DFT results

Crystal; Space group; Case; Theory; Remark; Highest optical phonon frequency at Γ [cm-1]
ordered In₀.₅Al₀.₅Sb; R3m; +1.5% isotropic strain within the (0001) plane; GGA-PBEsol; without LO-TO splitting; 304